According to PBE+D3(BJ), a neutral antimony antisite on the selenium site (Sb_Se) (3-fold site) in Sb₂Se₂Te (#160) (35-atom simulation cell) has a theoretical max. energy gap near EF of 0.223 eV and a theoretical electronic gap between occupied and empty levels of 0.000 eV.